Calculated properties

| formula | system | method | remark | intensity-weighted mean harmonic frequency [cm^-1] |
|---|---|---|---|---|
| α-cristobalite SiO2(101) with 4.9 single silanols per nm² | band of the symmetric C-H stretch of CH3 bonded to In (2 modes per cell) at the reacting site after the step O-SiMe3* + InMe3 → O-InMe2* + SiMe4 (earlier: SiMe3(NMe2) binds at O-H and loses NMe2 as HNMe2), 1.6 nm² cell | rev-vdW-DF2 | such values missed their lab check in r2SCAN+rVV10; the product may have lower forms | 2959 |